DFT results

gaseous Pt(OH)(dmap)⁺, doublet, cation of: (1-dimethylamino-2-propoxo)(hydroxo)platinum; ωB97X-D3(BJ); Hirshfeld charge on the Pt atom: 0.65 e; Hirshfeld charge on the hydroxo ligand: -0.16 e; Hirshfeld charge on the 1-dimethylamino-2-propoxo ligand: 0.51 e; Hirshfeld spin population on the Pt atom: 0.50; Hirshfeld spin population on the hydroxo ligand: 0.21; Hirshfeld spin population on the 1-dimethylamino-2-propoxo ligand: 0.29